Calculated properties

1. Ga3InN4 in P3m1, no. 156, under biaxial strain of +0.5% in the (0001) plane: GGA-PBE a 3.322 Å, unit cell dimension c 10.81 Å, density 6.111 g/cm^3, mean nearest-neighbour distance 1.988 Å, minimum first-shell distance around N 1.948 Å, longest N bond length in the first coordination shell 2.200 Å
2. VAlS4 in Cmmm, no. 65: GGA-PBEsol a 7.837 Å, lattice constant b 8.132 Å, unit cell dimension c 3.356 Å, density 3.201 g/cm^3, mean nearest-neighbour distance 2.309 Å
3. WNbTe4 in P-6m2, no. 187: rev-vdW-DF2 a 3.616 Å, unit cell dimension c 13.95 Å, density 8.276 g/cm^3, mean nearest-neighbour distance 2.777 Å
4. Ni2Mn2N in Cmmm, no. 65, external pressure of 3 GPa: GGA-PBE a 6.041 Å, lattice constant b 6.352 Å, unit cell dimension c 2.747 Å, density 7.602 g/cm^3, mean nearest-neighbour distance 1.924 Å, minimum first-shell distance around Ni 1.922 Å
5. Gd2Cu9Fe3Sb7 in P-6: PBE+U a 10.21 Å, unit cell dimension c 4.210 Å
6. W3S4Se2, two-dimensional crystal: GGA-PBE a 3.229 Å, lattice constant b 16.76 Å, mean nearest-neighbour distance 2.446 Å, thickness between the outermost atoms 3.315 Å
7. Mo3WS6Se2 in Pm, no. 6, ε_[010] = +1%, uniaxial: r2SCAN+D3(BJ) a 5.528 Å, lattice constant b 3.235 Å, unit cell dimension c 12.52 Å, density 6.096 g/cm^3, mean nearest-neighbour distance 2.418 Å, minimum first-shell distance around Se 2.521 Å
8. Zr2ScKO6 in Pmm2, no. 25: GGA-PBEsol a 3.581 Å, lattice constant b 7.910 Å, unit cell dimension c 4.997 Å, density 4.253 g/cm^3, mean nearest-neighbour distance 2.072 Å, minimum first-shell distance around Zr 1.932 Å
9. MnRbCs2F7 in P4/mbm, no. 127: PBE+U a 8.459 Å, unit cell dimension c 6.298 Å
10. Al2InAs3 in P3m1, no. 156, ε_[0001] = +0.8%, uniaxial: GGA-PBEsol a 4.104 Å, unit cell dimension c 10.16 Å, density 4.409 g/cm^3, mean nearest-neighbour distance 2.489 Å, minimum first-shell distance around In 2.579 Å, longest In bond length in the first coordination shell 2.641 Å
11. NiPtCoFe in Pmmm, no. 47, under biaxial strain of -1.6% in the (001) plane: GGA-PBE a 3.582 Å, lattice constant b 3.597 Å, unit cell dimension c 3.801 Å, density 12.49 g/cm^3, mean nearest-neighbour distance 2.538 Å, minimum first-shell distance around Pt 2.538 Å
12. Pb2ZnSe3 in I4/mmm: rev-vdW-DF2 a 4.281 Å, unit cell dimension c 17.37 Å, density 7.476 g/cm^3, mean nearest-neighbour distance 2.673 Å